{"formula": "MoO(OH)I2 adsorbed on the Mo (111) facet", "xc": "rev-vdW-DF2", "shortest bond between an Mo atom of the adsorbate and an Mo atom of the surface [angstrom]": 2.53, "shortest interfacial I–Mo bond, adsorbate I to surface Mo [angstrom]": 2.82, "shortest interfacial O–Mo bond, adsorbate O to surface Mo [angstrom]": 2.01, "longest Mo-I bond length in the adsorbate [angstrom]": 3.26, "longest Mo-O bond length in the adsorbate [angstrom]": 2.18, "internal O-H bond length of the adsorbate [angstrom]": 0.98}